First-principles data

formula & space group & method & result \\
\hline
LaRuIrGe$_{2}$ & #119 & DFT-r2SCAN & 5d orbital population per Ir atom (occupied states) 8.0; E$_{F}$-referenced center of mass of the occupied Ir 5d partial DOS -3.19 eV; 4s orbital population per Ge atom (occupied states) 1.3; E$_{F}$-referenced center of mass of the occupied Ge 4s partial DOS -9.50 eV; 4p orbital population per Ge atom (occupied states) 2.7; E$_{F}$-referenced center of mass of the occupied Ge 4p partial DOS -3.77 eV \\
FrInPb & #129 & DFT-r2SCAN & 5s orbital population per In atom (occupied states) 1.3; E$_{F}$-referenced center of mass of the occupied In 5s partial DOS -4.89 eV; 5p orbital population per In atom (occupied states) 1.8; E$_{F}$-referenced center of mass of the occupied In 5p partial DOS -3.00 eV; 6s orbital population per Pb atom (occupied states) 1.7; E$_{F}$-referenced center of mass of the occupied Pb 6s partial DOS -8.22 eV \\
K$_{3}$FeCl$_{5}$ & #97 & r2SCAN+U+rVV10 & 3p orbital population per K atom (occupied states) 6.0; occupied K 3p band center relative to the valence band maximum -12.42 eV; 3d orbital population per Fe atom (occupied states) 6.2; occupied Fe 3d band center relative to the valence band maximum -3.63 eV; 3p orbital population per Cl atom (occupied states) 5.7; occupied Cl 3p band center relative to the valence band maximum -2.28 eV \\
AcTiAsO$_{2}$ & #63 & DFT-r2SCAN & 4s orbital population per As atom (occupied states) 1.6; E$_{F}$-referenced center of mass of the occupied As 4s partial DOS -10.45 eV; 4p orbital population per As atom (occupied states) 3.7; E$_{F}$-referenced center of mass of the occupied As 4p partial DOS -2.25 eV; 2p orbital population per O atom (occupied states) 4.7; E$_{F}$-referenced center of mass of the occupied O 2p partial DOS -3.93 eV \\
MnFe$_{3}$Pd$_{12}$ & #123 & DFT-r2SCAN & 3d orbital population per Mn atom (occupied states) 5.4; E$_{F}$-referenced center of mass of the occupied Mn 3d partial DOS -2.87 eV; 3d orbital population per Fe atom (occupied states) 6.3; E$_{F}$-referenced center of mass of the occupied Fe 3d partial DOS -4.06 eV; 4d orbital population per Pd atom (occupied states) 9.3; E$_{F}$-referenced center of mass of the occupied Pd 4d partial DOS -2.90 eV \\
AlTiW$_{2}$O$_{8}$ & #2 & r2SCAN+U & 2p orbital population per O atom (occupied states) 5.0; occupied O 2p band center relative to the valence band maximum -4.52 eV \\
BaCu$_{2}$Sb$_{3}$ & #139 & r2SCAN+rVV10 & 5p orbital population per Ba atom (occupied states) 6.0; E$_{F}$-referenced center of mass of the occupied Ba 5p partial DOS -13.79 eV; 3d orbital population per Cu atom (occupied states) 9.8; E$_{F}$-referenced center of mass of the occupied Cu 3d partial DOS -3.17 eV; 5s orbital population per Sb atom (occupied states) 1.8; E$_{F}$-referenced center of mass of the occupied Sb 5s partial DOS -9.64 eV \\
Sr2RhGe2 & C2/m & DFT-r2SCAN & 4d orbital population per Rh atom (occupied states) 8.5; E$_{F}$-referenced center of mass of the occupied Rh 4d partial DOS -2.52 eV; 4s orbital population per Ge atom (occupied states) 1.6; E$_{F}$-referenced center of mass of the occupied Ge 4s partial DOS -8.38 eV; 4p orbital population per Ge atom (occupied states) 3.4; E$_{F}$-referenced center of mass of the occupied Ge 4p partial DOS -2.19 eV \\
PdZnInGa & #8 & DFT-r2SCAN & 4d orbital population per Pd atom (occupied states) 9.4; E$_{F}$-referenced center of mass of the occupied Pd 4d partial DOS -3.60 eV; 3d orbital population per Zn atom (occupied states) 10; E$_{F}$-referenced center of mass of the occupied Zn 3d partial DOS -7.78 eV; 5s orbital population per In atom (occupied states) 1.2; E$_{F}$-referenced center of mass of the occupied In 5s partial DOS -6.05 eV \\
Ti2CoRhBi2 & Pm & DFT-r2SCAN & 6s orbital population per Bi atom (occupied states) 1.6; occupied Bi 6s band center relative to the valence band maximum -11.59 eV; 6p orbital population per Bi atom (occupied states) 3.7; occupied Bi 6p band center relative to the valence band maximum -3.46 eV \\
CsBaSbF$_{6}$ & #143 & DFT-r2SCAN & 5p orbital population per Sb atom (occupied states) 1.1; occupied Sb 5p band center relative to the valence band maximum -4.10 eV; 2p orbital population per F atom (occupied states) 5.7; occupied F 2p band center relative to the valence band maximum -3.01 eV \\
Sr$_{3}$CaFe$_{4}$O$_{12}$ & #123 & r2SCAN+U & 3d orbital population per Fe atom (occupied states) 5.6; E$_{F}$-referenced center of mass of the occupied Fe 3d partial DOS -6.11 eV; 2p orbital population per O atom (occupied states) 5.1; E$_{F}$-referenced center of mass of the occupied O 2p partial DOS -2.71 eV \\
KNdPdO$_{3}$ & #12 & DFT-r2SCAN & 2p orbital population per O atom (occupied states) 5.0; occupied O 2p band center relative to the valence band maximum -2.83 eV \\
Ag$_{3}$Au$_{2}$Zn & #65 & DFT-r2SCAN & 4d orbital population per Ag atom (occupied states) 9.9; E$_{F}$-referenced center of mass of the occupied Ag 4d partial DOS -4.89 eV; 5d orbital population per Au atom (occupied states) 9.8; E$_{F}$-referenced center of mass of the occupied Au 5d partial DOS -4.54 eV; 3d orbital population per Zn atom (occupied states) 10; E$_{F}$-referenced center of mass of the occupied Zn 3d partial DOS -7.72 eV \\
Er$_{4}$Ni$_{2}$InGe$_{4}$ & #12 & DFT-r2SCAN & 5p orbital population per In atom (occupied states) 2.1; E$_{F}$-referenced center of mass of the occupied In 5p partial DOS -3.14 eV; 4s orbital population per Ge atom (occupied states) 1.3; E$_{F}$-referenced center of mass of the occupied Ge 4s partial DOS -9.07 eV; 4p orbital population per Ge atom (occupied states) 3.1; E$_{F}$-referenced center of mass of the occupied Ge 4p partial DOS -3.07 eV \\
FeCoRhPt & #119 & DFT-r2SCAN & 3d orbital population per Fe atom (occupied states) 6.5; E$_{F}$-referenced center of mass of the occupied Fe 3d partial DOS -3.46 eV; 3d orbital population per Co atom (occupied states) 7.6; E$_{F}$-referenced center of mass of the occupied Co 3d partial DOS -2.95 eV; 4d orbital population per Rh atom (occupied states) 8.4; E$_{F}$-referenced center of mass of the occupied Rh 4d partial DOS -2.70 eV \\
MgTi$_{2}$Ni$_{3}$ & #123 & DFT-r2SCAN & 3d orbital population per Ti atom (occupied states) 3.0; E$_{F}$-referenced center of mass of the occupied Ti 3d partial DOS -2.42 eV; 3d orbital population per Ni atom (occupied states) 8.8; E$_{F}$-referenced center of mass of the occupied Ni 3d partial DOS -2.39 eV \\
GaBO$_{3}$ & #62 & DFT-r2SCAN & 2p orbital population per O atom (occupied states) 4.9; occupied O 2p band center relative to the valence band maximum -3.18 eV \\
Sr$_{10}$Bi$_{3}$Sb$_{3}$ & #189 & r2SCAN+rVV10 & 5p orbital population per Sb atom (occupied states) 4.9; E$_{F}$-referenced center of mass of the occupied Sb 5p partial DOS -2.33 eV \\
BaAg$_{6}$Ga$_{2}$ & #123 & DFT-r2SCAN & 5p orbital population per Ba atom (occupied states) 6.0; E$_{F}$-referenced center of mass of the occupied Ba 5p partial DOS -13.56 eV; 4d orbital population per Ag atom (occupied states) 9.8; E$_{F}$-referenced center of mass of the occupied Ag 4d partial DOS -4.86 eV; 4s orbital population per Ga atom (occupied states) 1.4; E$_{F}$-referenced center of mass of the occupied Ga 4s partial DOS -6.41 eV \\
BaPtAs & #187 & r2SCAN+rVV10 & 5p orbital population per Ba atom (occupied states) 6.0; E$_{F}$-referenced center of mass of the occupied Ba 5p partial DOS -13.13 eV; 5d orbital population per Pt atom (occupied states) 9.2; E$_{F}$-referenced center of mass of the occupied Pt 5d partial DOS -2.88 eV; 4s orbital population per As atom (occupied states) 1.7; E$_{F}$-referenced center of mass of the occupied As 4s partial DOS -10.85 eV \\
ordered Mg$_{0.625}$Zn$_{0.375}$ & #12 & DFT-r2SCAN & 3d orbital population per Zn atom (occupied states) 10; E$_{F}$-referenced center of mass of the occupied Zn 3d partial DOS -7.65 eV \\
Nb$_{3}$P$_{2}$ & #62 & DFT-r2SCAN & 4d orbital population per Nb atom (occupied states) 4.4; E$_{F}$-referenced center of mass of the occupied Nb 4d partial DOS -2.96 eV; 3p orbital population per P atom (occupied states) 3.5; E$_{F}$-referenced center of mass of the occupied P 3p partial DOS -4.76 eV \\
Sn2Bi & Fmmm & r2SCAN+rVV10 & 6p orbital population per Bi atom (occupied states) 3.1; E$_{F}$-referenced center of mass of the occupied Bi 6p partial DOS -2.93 eV \\